- boron arsenide (F-43m, #216), strained along the (111) plane normal, no lateral cell relaxation: r²SCAN interatomic distance of the most elongated B-As neighbor pair at 15% strain in tension 2.426 Å, interatomic distance of the most elongated B-As neighbor pair at 16.5% strain in tension 2.478 Å, interatomic distance of the most elongated B-As neighbor pair at 18% strain in tension 2.545 Å